DFT results

crystal, symmetry, case, method, remark, result
additional cobalt atom in the amorphous Ga2O3 matrix, -, "most stable site in each amorphous cell, cell-averaged", HSE06 on r2SCAN geometries, not checked against measurements; a learned potential made the glass; this method may prefer other sites, (+3/+2) level relative to the valence band maximum 1.14 eV
α-quartz silica, "P3221, trigonal", "defect pair of a fluorine-for-oxygen substitution and a missing oxygen atom, total magnetic moment 1 μB for q = +2 and 0 μB for q = +1, metastable configuration at q = +1", HISS, one charge is never the lowest (negative U); the pair isn't bound at some charges; this method missed its lab check, (+2/+1) level relative to the valence band maximum 3.21 eV; (+2/+1) level's depth below the conduction band minimum 5.76 eV
magnesium oxide, -, "platinum-for-magnesium substitution, spin-polarized, total moment 0 μB at charge state +2 and 1 μB at charge state +1", HISS, this method missed its lab check, (+2/+1) level relative to the valence band maximum 3.26 eV; (+2/+1) level's depth below the conduction band minimum 4.55 eV
trigonal Te, P3121, interstitial K, DD-RSH-CAM + a hydrogenic model with r2SCAN's band mass, "an unsure finite-size correction; a lower state may be missing; spin-orbit coupling matters here, and is left out; this method missed its lab check", (+1/0) level relative to the valence band maximum 0.41 eV; (+1/0) level's depth below the conduction band minimum 0.00 eV